DFT results

derived from the RPA on the spins' coupling (on r²SCAN+U's orbitals) predicts that (H3O)FeO(AsF6)2 [Pnma] has an energy gain of the best antiparallel spin arrangement over parallel alignment in the random phase approximation of 229 meV per magnetic atom.
derived from the RPA on the spins' coupling (on r²SCAN+U's orbitals) gives tetragonal Ba$_{2}$VO$_{4}$ [I4/mmm] an energy gain of the best antiparallel spin arrangement over parallel alignment in the random phase approximation of 48 meV per magnetic atom.
derived from the RPA on the spins' coupling (on r²SCAN+U's orbitals) predicts that monoclinic MgCrP$_{4}$O$_{12}$ [C2/c] (remark: too small to rank the orders) has an energy gain of the best antiparallel spin arrangement over parallel alignment in the random phase approximation of 0.0 meV per magnetic atom.
derived from the RPA on the spins' coupling (on r²SCAN+U's orbitals) gives AlCr7O12 [R-3] an energy gain of the best antiparallel spin arrangement over parallel alignment in the random phase approximation of 54 meV per magnetic atom.
derived from the RPA on the spins' coupling (on r²SCAN+U's orbitals) predicts that monoclinic Tc$_{2}$OBr$_{2}$Cl$_{4}$ [C2/m] has an energy gain of the best antiparallel spin arrangement over parallel alignment in the random phase approximation of 351 meV per magnetic atom.
derived from the RPA on the spins' coupling (on r²SCAN+U's orbitals) predicts that rhombohedral MnSiO$_{3}$ [R$\bar{3}$] has an energy gain of the best antiparallel spin arrangement over parallel alignment in the random phase approximation of 65 meV per magnetic atom.
derived from the RPA on the spins' coupling (on r²SCAN+U's orbitals) predicts that monoclinic Mg$_{3}$Mo$_{2}$O$_{6}$ [C2/m] has an energy gain of the best antiparallel spin arrangement over parallel alignment in the random phase approximation of 448 meV per magnetic atom.
derived from the RPA on the spins' coupling (on r²SCAN+U's orbitals) gives CsFeO2 [Ima2] an energy gain of the best antiparallel spin arrangement over parallel alignment in the random phase approximation of 345 meV per magnetic atom.
derived from the RPA on the spins' coupling (on r²SCAN+U's orbitals) predicts that monoclinic Cr(SO$_{4}$)F [C2/c] has an energy gain of the best antiparallel spin arrangement over parallel alignment in the random phase approximation of 5 meV per magnetic atom.
derived from the RPA on the spins' coupling (on r²SCAN+U's orbitals) gives V2SiO4 [Fd-3m] an energy gain of the best antiparallel spin arrangement over parallel alignment in the random phase approximation of 315 meV per magnetic atom.
derived from the RPA on the spins' coupling (on r²SCAN+U's orbitals) predicts that tetragonal LiYVO$_{4}$ [P$\bar{4}$2$_{1}$m] has an energy gain of the best antiparallel spin arrangement over parallel alignment in the random phase approximation of 49 meV per magnetic atom.
derived from the RPA on the spins' coupling (on r²SCAN+U's orbitals) gives rhombohedral Ga$_{3}$MoO$_{6}$ [R$\bar{3}$] an energy gain of the best antiparallel spin arrangement over parallel alignment in the random phase approximation of 609 meV per magnetic atom.
derived from the RPA on the spins' coupling (on r²SCAN+U's orbitals) predicts that hexagonal FeIn$_{2}$AlO$_{6}$ [P$\bar{6}$m2] has an energy gain of the best antiparallel spin arrangement over parallel alignment in the random phase approximation of 195 meV per magnetic atom.
derived from the RPA on the spins' coupling (on r²SCAN+U's orbitals) gives rhombohedral LuCr$_{2}$Mo$_{5}$O$_{12}$ [R3] an energy gain of the best antiparallel spin arrangement over parallel alignment in the random phase approximation of 283 meV per magnetic atom.
derived from the RPA on the spins' coupling (on r²SCAN+U's orbitals) gives monoclinic Fe$_{12}$Si$_{2}$O$_{21}$(OH)$_{2}$ [C2] an energy gain of the best antiparallel spin arrangement over parallel alignment in the random phase approximation of 217 meV per magnetic atom.
derived from the RPA on the spins' coupling (on r²SCAN+U's orbitals) gives (H3O)Fe2O(AsF6)4F [Pm] an energy gain of the best antiparallel spin arrangement over parallel alignment in the random phase approximation of 200 meV per magnetic atom.
derived from the RPA on the spins' coupling (on r²SCAN+U's orbitals) gives Fe2O2(OH)2·H2O [P21] an energy gain of the best antiparallel spin arrangement over parallel alignment in the random phase approximation of 155 meV per magnetic atom.
derived from the RPA on the spins' coupling (on r²SCAN+U's orbitals) predicts that orthorhombic RbFeO$_{2}$ [P2$_{1}$2$_{1}$2$_{1}$] has an energy gain of the best antiparallel spin arrangement over parallel alignment in the random phase approximation of 328 meV per magnetic atom.
derived from the RPA on the spins' coupling (on r²SCAN+U's orbitals) predicts that tetragonal Mn$_{2}$SiTe$_{4}$ [P$\bar{4}$m2] has an energy gain of the best antiparallel spin arrangement over parallel alignment in the random phase approximation of 372 meV per magnetic atom.
derived from the RPA on the spins' coupling (on r²SCAN+U's orbitals) gives hexagonal Cr$_{2}$O$_{3}$ [P6$_{3}$22] an energy gain of the best antiparallel spin arrangement over parallel alignment in the random phase approximation of 97 meV per magnetic atom.
derived from the RPA on the spins' coupling (on r²SCAN+U's orbitals) gives monoclinic Re(NH$_{3}$)$_{2}$O(OH)$_{2}$·2H$_{2}$O [P2$_{1}$/c] an energy gain of the best antiparallel spin arrangement over parallel alignment in the random phase approximation of 578 meV per magnetic atom.
derived from the RPA on the spins' coupling (on r²SCAN+U's orbitals) gives monoclinic La$_{5}$Cr$_{5}$O$_{14}$ [C2/c] an energy gain of the best antiparallel spin arrangement over parallel alignment in the random phase approximation of 201 meV per magnetic atom.
derived from the RPA on the spins' coupling (on r²SCAN+U's orbitals) gives orthorhombic Sr$_{3}$Co$_{2}$O$_{5}$(OH)$_{2}$ [Amm2] an energy gain of the best antiparallel spin arrangement over parallel alignment in the random phase approximation of 374 meV per magnetic atom.
derived from the RPA on the spins' coupling (on r²SCAN+U's orbitals) predicts that tetragonal SrLaFe$_{2}$HO$_{5}$ [P4/mmm] has an energy gain of the best antiparallel spin arrangement over parallel alignment in the random phase approximation of 315 meV per magnetic atom.